Q: What does DFT-LDA give for tetragonal Al₂Os [I4/mmm] ((110) plane strained biaxially by +1%, remaining dimensions unchanged)?
A: The strain energy is 4.222 meV atom⁻¹ and the avg. in-plane stress (+ = tension) is 4.914 GPa.

Task: estimate the GGA-PBEsol result for trigonal Al₂GaP₂Sb [P3m1] (under uniaxial strain of +3% in the [0001] direction, other dimensions fixed).
Answer: strain energy 8.768 meV atom⁻¹ and longitudinal stress in uniaxial tension (+) or compression (−) 4.073 GPa

Q: What does DFT-LDA give for tetragonal TiSiC₂ [P-4m2] ((110) in-plane biaxial strain of -3%)?
A: The strain energy is 16.36 meV atom⁻¹ and the avg. in-plane stress (+ = tension) is -7.906 GPa.

Q: What does PET-OMat-S (machine-learned potential) give for AlB2-type magnesium diboride (-1.5% [11-20] uniaxial strain)?
A: The strain energy is 2.908 meV atom⁻¹ and the longitudinal stress in uniaxial tension (+) or compression (−) is -6.342 GPa.